Within r²SCAN+rVV10, a Pca2_1 HfO2 (011) slab in vacuum (8 cation layers) (P ∥ c, OH⁻(ads) on the P+ face and H⁺(ads) on the P− face, 1 of each per 37 Å² cell) (remark: not checked against measurements) is found to have a mean d(M–O_2c) at the P⁻ surface of 2.05 Å, an average partial charge (Bader) of O with cation coordination number 2 at the negative polar surface of -1.31 e, a mean d(M–O_3c) at the P⁻ surface of 2.11 Å, an average partial charge (Bader) of O with cation coordination number 3 at the negative polar surface of -1.31 e, an average bond length of OH coordinated to 2 cations on the negatively polarized surface of 2.19 Å and a mean q_Bader of OH bound to 2 cations (P− surface) of -0.71 e.

Within r²SCAN+rVV10, a cubic-derived (Fm-3m) ZrO2 (100) film with 5 layers of metal ions and vacuum on both sides (no adsorbates, symmetry imposed) (remark: not checked against measurements; keeps its phase only while its symmetry is held) is found to have a mean surface M–(μ_2-O) bond distance of 2.04 Å, an average Bader charge on surface O atoms bonded to 2 cations of -1.26 e, a mean surface M–(μ_4-O) bond distance of 2.24 Å and an average Bader charge on surface O atoms bonded to 4 cations of -1.35 e.

Within r²SCAN+rVV10, a freestanding Hf0.5Zr0.5O2 membrane with (-111) faces and 10 cation layers, derived from the monoclinic P21/c polymorph (bare, with alternating planes of hafnium and zirconium) (remark: not checked against measurements) is found to have a mean M–(μ_2-O) bond distance on the face with the lower vacuum energy level of 1.97 Å, a mean Bader (AIM) charge per O atom bonded to 2 cations at the face whose vacuum level lies lower of -1.20 e, a mean M–(μ_3-O) bond distance on the face with the lower vacuum energy level of 2.14 Å, a mean Bader (AIM) charge per O atom bonded to 3 cations at the face whose vacuum level lies lower of -1.33 e, a mean M–(μ_4-O) bond distance on the face with the lower vacuum energy level of 2.19 Å and a mean Bader (AIM) charge per O atom bonded to 4 cations at the face whose vacuum level lies lower of -1.36 e.